[r2SCAN+rVV10] initially bare InP(110), after adsorbing 2.0 HF per nm², 1.47 nm² cell (remark: a rebuilt layer, which a real surface needn't reach; this method missed its lab check on level shifts): E_VBM − E_vac for the upper half of the slab = -5.28 eV, LUMO level of the upper half of the slab relative to vacuum = -3.77 eV